Within RPBE//r2SCAN+rVV10, the etch step (*O)2SiF2 + ClF3(g) → (*O)SiF3 + *OClF2 (ClF3 breaking the Si-O back bond; once the site has reacted with 1 HF) on amorphous SiO2 with 4.1 OH per nm² (at the Si that starts bonded to F at 1.57, F at 1.58, O at 1.60 and O at 1.61 Å, whose 1.61 Å bond breaks, 1.45 nm² cell) (remark: r2SCAN+rVV10 missed its lab check on barriers; a higher saddle may lie on the way; a lower path may exist; one patch of a glass that a learned potential made; one site of one small amorphous model; the surface is metastable, as it has a lower form) is found to have an Ea (from the adsorbed state) of 0.84 eV, a barrier height relative to the separated reactants of 1.11 eV, an Ea (reverse) of 1.29 eV and an overall activation barrier ΔE‡ (largest uphill difference between any state and a subsequent one) of 1.11 eV.

The reaction SiCl4(g) → SiCl3* + Cl* (dissociative adsorption) at neighbouring atoms of two dimers in one row (bare Si and bare Si) on otherwise H-covered Si(001) with a (2×1) reconstruction (2.36 nm² cell) was studied in HSE06-D3(BJ)//r2SCAN+rVV10 (remark: r2SCAN+rVV10 missed its lab check on barriers), where its Ea from the adsorbed state equals 0.49 eV, its transition state energy with respect to the isolated reactants equals -0.07 eV, its energy barrier of the reverse step equals 2.84 eV and its Ea,overall (largest energy increase from any state to a later one) equals 0.49 eV.

The reaction InCl3(g) → InCl2* + Cl* (dissociative adsorption) at the two atoms of one dimer (bare Ge and bare Ge) on otherwise H-covered Ge(001) with a (2×1) reconstruction (2.56 nm² cell) was studied in RPBE//r2SCAN+rVV10 (remark: r2SCAN+rVV10 missed its lab check on barriers; a higher saddle may lie on the way; no saddle was found), where its activation barrier from the start of the path equals 0.09 eV.